With HSE06, we obtain for a Si vacancy near the SiO2/Si0.75Ge0.25(110) interface (Si0.75Ge0.25 strained to Si) (0.8 Å from interface 1 on the Si0.75Ge0.25 side, at a site with 1 O and 3 Si nearest neighbours) (remark: one site in one model; includes a wider rearrangement of the stack; a charge may be bound only by the small cell; this method missed its lab check) an ε(0/-1) − E_VBM, Si0.75Ge0.25 of 0.56 eV, an E_CBM(Si0.75Ge0.25) − ε(0/-1) of 0.34 eV, a trap energy ET − EV for the 0/-1 transition, with respect to the a-SiO2 valence band of 4.37 eV and a separation between the amorphous SiO2 conduction-band edge and the 0/-1 trap level, EC − Et of 3.10 eV.

With TASK, we obtain for a Ge vacancy near the interface of pseudomorphic Si on Si0.75Ge0.25(001) (7.5 Å from interface 1 on the Si0.75Ge0.25 side, at a site with 2 Ge and 2 Si nearest neighbours) (remark: one site in one model; one charge is only metastable; includes a wider rearrangement of the stack; the same calculation in HSE06 missed its lab check) an ε(+2/+1) − E_VBM, Si0.75Ge0.25 of -0.24 eV and an ε(+1/0) − E_VBM, Si0.75Ge0.25 of -0.06 eV.

Calculations on interstitial hydrogen close to the interface of a HfO2/SiO2 bilayer on (001)-oriented Si0.75Ge0.25 biaxially strained to the Si lattice constant (0.6 Å into the amorphous SiO2 from interface 4, the lower (001) face of Si0.75Ge0.25 against SiO2, bonded to 2 Si at charge +1, bonded to 1 Si at charge -1) with HISS (remark: one site in one model; the same calculation in HSE06 missed its lab check) yield an ε(0/-1) − E_VBM, Si0.75Ge0.25 of 0.84 eV.